Q: What does PBEsol on r2SCAN geometries give for a-SiO₂ with one OH per six Si and one extra Co atom (charge +3, Fermi level at mid-gap, mean over cells' lowest sites) (remark: not checked against measurements; the glass is a bond-switching model; charge or spin leaves the guest in some cells)?
A: The solution energy (against bulk Co) is 8.28 eV and the solution energy (against a free Co atom) is 2.46 eV.

Task: estimate the RPBE on r2SCAN geometries result for Be on N's site in TaN [P-6m2] (remark: not checked against measurements; may not be converged with the cell's size).
Answer: solution energy (against bulk Be and N2) 5.45 eV

Task: estimate the r2SCAN+rVV10 on rescaled r2SCAN geometries result for the bound vacancy–iodine pair in aluminium (Al) [Fm3̄m] (I next to 12 Al, including the vacancy's formation, I taken from I2 gas) (remark: not checked against measurements).
Answer: solution energy (without zero-point energy) 3.02 eV and solution energy (with zero-point energy from r2SCAN) 3.03 eV

Task: estimate the PBEsol on r2SCAN geometries result for chromium at an interstitial site in pentatitanium trisilicide (Ti₅Si₃) [P6₃/mcm] (remark: not checked against measurements).
Answer: solution energy (against bulk Cr) 2.36 eV

Q: What does RPBE on r2SCAN geometries give for a niobium-for-silicon substitution in tungsten silicide (WSi₂) [I4/mmm] (remark: not checked against measurements; may not be converged with the cell's size)?
A: The solution energy (against bulk Nb and bulk Si) is 2.59 eV.

Q: What does r2SCAN give for Ca on V's site in V2N [P-31m] (rich limits set by the pure elements or spontaneous vacancies, ignoring other compounds) (remark: not checked against measurements)?
A: The solution energy (V-rich, Ca from bulk Ca) is 3.18 eV and the solution energy (N-rich, Ca from bulk Ca) is 1.53 eV.

Q: What does PBEsol on r2SCAN geometries give for an extra tin atom in porous organosilicate glass (SiCOH) with a 2:3 methyl-to-Si ratio (charge 0, mean over cells' lowest sites) (remark: not checked against measurements; the glass is a bond-switching model)?
A: The solution energy (against bulk Sn) is 2.31 eV and the solution energy (against a free Sn atom) is -1.26 eV.

Task: estimate the r2SCAN+rVV10 on rescaled r2SCAN geometries result for interstitial Cl in HfB2 [P6/mmm] (most stable site, Cl taken from HCl with release of H2) (remark: not checked against measurements).
Answer: solution energy (without zero-point energy) 13.17 eV and solution energy (with zero-point energy from r2SCAN) 13.22 eV

Task: estimate the r2SCAN result for an extra Au atom in hydrogenated amorphous silicon nitride (SiN:H) with 20% H (charge +1, Fermi level at mid-gap, mean over cells' lowest sites) (remark: not checked against measurements; the glass is a bond-switching model; the guest binds to a flaw of the glass in some cells).
Answer: solution energy (against bulk Au) 1.54 eV and solution energy (against a free Au atom) -1.89 eV

Q: What does PBEsol on r2SCAN geometries give for indium at an interstitial site in ditantalum carbide (Ta₂C) [P3̄m1] (remark: not checked against measurements; it pushes an atom of C off its site)?
A: The solution energy (against bulk In) is 8.32 eV.

Q: What does r2SCAN give for a magnesium-for-hafnium substitution in hafnium(IV) carbide (HfC) [Fm3̄m] (rich limits set by the pure elements or spontaneous vacancies, ignoring other compounds) (remark: not checked against measurements)?
A: The solution energy (Hf-rich, Mg from bulk Mg) is 3.82 eV and the solution energy (C-rich, Mg from bulk Mg) is 2.38 eV.

Task: estimate the r2SCAN on r2SCAN+rVV10 geometries result for one N2 molecule in amorphous-phase Zr₂Al₂O₇ (at one cell's lowest site, centred 1.53 Å from the nearest atom of the undisturbed glass, closest contact N to O 2.24 Å) (remark: not checked against measurements; a learned potential made the glass; bonds of the glass change; for the intact gas, which may also react with the glass).
Answer: solution energy (from the free gas, negative if bound) 2.16 eV

Task: estimate the r2SCAN result for interstitial O in ZrB2 [P6/mmm] (most stable site, O next to 2 B, O taken from H2O with release of H2) (remark: not checked against measurements).
Answer: solution energy (without zero-point energy) 3.77 eV and solution energy (with zero-point energy) 3.59 eV

Q: What does r2SCAN give for a nickel-for-ruthenium substitution in Ru₂Al₃ [I4/mmm] (rich limits set by the pure elements or spontaneous vacancies, ignoring other compounds) (remark: not checked against measurements)?
A: The solution energy (Ru-rich, Ni from bulk Ni) is 0.42 eV and the solution energy (Al-rich, Ni from bulk Ni) is -1.50 eV.

Task: estimate the r2SCAN result for fluorine trapped by the nitrogen vacancy in niobium(III) nitride (NbN) [P6̄m2] (F next to 6 Nb and 8 N, including the vacancy's formation, F taken from F2 gas, removed N referred to the pure element) (remark: not checked against measurements).
Answer: solution energy (without zero-point energy) 1.21 eV and solution energy (with zero-point energy) 1.24 eV

Q: What does optB86b-vdW on r2SCAN geometries give for an iridium-for-carbon substitution in molybdenum hemicarbide (Mo₂C) [Pbcn] (remark: not checked against measurements)?
A: The solution energy (against bulk Ir and diamond) is 5.06 eV.

Task: estimate the RPBE on r2SCAN geometries result for Ca on Ru's site in Ru [P63/mmc] (remark: not checked against measurements).
Answer: solution energy (against bulk Ca) 2.65 eV

Q: What does r2SCAN+rVV10 on r2SCAN geometries give for interstitial W in amorphous HfAl₂O₅ (charge +2, Fermi level at mid-gap, mean over cells' lowest sites) (remark: not checked against measurements; a learned potential made the glass)?
A: The solution energy (against bulk W) is 3.16 eV and the solution energy (against a free W atom) is -5.19 eV.

Q: What does r2SCAN give for Sb on Ta's site in Ta2AlC [P63/mmc] (remark: not checked against measurements)?
A: The solution energy (against bulk Sb and bulk Ta) is 4.62 eV.

Task: estimate the DD-PBE0 on r2SCAN geometries result for an added Mn atom in a-SiN:H (H content 20 at.%) (charge +2, Fermi level at mid-gap, mean over cells' lowest sites) (remark: not checked against measurements; the glass is a bond-switching model; the guest binds to a flaw of the glass in some cells).
Answer: solution energy (against a free Mn atom) -1.53 eV

Task: estimate the RPBE on r2SCAN geometries result for an indium-for-silicon substitution in rhodium monosilicide (RhSi) [Pnma] (remark: not checked against measurements).
Answer: solution energy (against bulk In and bulk Si) 1.96 eV

Task: estimate the PBEsol on r2SCAN geometries result for a gallium-for-hafnium substitution in hafnium(III) nitride (HfN) [Fm3̄m] (remark: not checked against measurements).
Answer: solution energy (against bulk Ga and bulk Hf) 4.38 eV

Task: estimate the RPBE on r2SCAN geometries result for an yttrium substitutional in molybdenum (Mo) [Im3̄m] (remark: not checked against measurements).
Answer: solution energy (against bulk Y) 1.52 eV

Task: estimate the PBEsol on r2SCAN geometries result for interstitial Pd in amorphous Si₃N₄ (charge -1, Fermi level at mid-gap, mean over cells' lowest sites) (remark: not checked against measurements; a learned potential made the glass; the guest binds to a flaw of the glass in some cells; charge or spin leaves the guest in some cells; the glass settled further in some cells).
Answer: solution energy (against bulk Pd) 1.68 eV and solution energy (against a free Pd atom) -2.76 eV

Task: estimate the optB86b-vdW on r2SCAN geometries result for a beryllium-for-aluminum substitution in OsAl [Pm3̄m] (remark: not checked against measurements).
Answer: solution energy (against bulk Be and bulk Al) 1.09 eV

Q: What does r2SCAN give for gold interstitial in hydrogenated SiCN glass, 39 at.% hydrogen (charge +3, Fermi level at mid-gap, mean over cells' lowest sites) (remark: not checked against measurements; the glass is a bond-switching model; charge or spin leaves the guest in some cells)?
A: The solution energy (against bulk Au) is 7.37 eV and the solution energy (against a free Au atom) is 3.94 eV.

Q: What does r2SCAN give for a platinum-for-carbon substitution in niobium(IV) carbide (NbC) [Fm3̄m] (rich limits set by the pure elements or spontaneous vacancies, ignoring other compounds) (remark: not checked against measurements)?
A: The solution energy (Nb-rich, Pt from bulk Pt) is 3.15 eV and the solution energy (C-rich, Pt from bulk Pt) is 3.21 eV.

Task: estimate the optB86b-vdW on r2SCAN geometries result for a lithium-for-aluminum substitution in Ni₂Al₃ [P3̄m1] (the lowest of the inequivalent sites) (remark: not checked against measurements).
Answer: solution energy (against bulk Li and bulk Al) 1.29 eV

Q: What does RPBE on r2SCAN geometries give for germanium at an interstitial site in iridium(IV) oxide (IrO₂) [P4₂/mnm] (remark: not checked against measurements; it pushes an atom of Ir off its site)?
A: The solution energy (against bulk Ge) is 3.25 eV.

Q: What does PBEsol on r2SCAN geometries give for interstitial Ga in amorphous LaAlO₃ (charge +1, Fermi level at mid-gap, mean over cells' lowest sites) (remark: not checked against measurements; a learned potential made the glass)?
A: The solution energy (against bulk Ga) is 0.47 eV and the solution energy (against a free Ga atom) is -2.59 eV.

Task: estimate the HSE06 on r2SCAN geometries result for interstitial In in amorphous HfO₂ (charge +2, Fermi level at mid-gap, mean over cells' lowest sites) (remark: not checked against measurements; a learned potential made the glass; charge or spin leaves the guest in some cells; the glass settled further in some cells).
Answer: solution energy (against a free In atom) -1.11 eV

Task: estimate the RPBE on rescaled r2SCAN geometries result for phosphorus trapped by the molybdenum vacancy in moly disilicide (MoSi₂) [I4/mmm] (P next to 7 Si and 1 Mo, including the vacancy's formation, P taken from P2 gas, removed Mo referred to the pure element) (remark: not checked against measurements; vacancy energies converge slowly with the cell's size in this crystal).
Answer: solution energy (without zero-point energy) 4.57 eV and solution energy (with zero-point energy from r2SCAN) 4.61 eV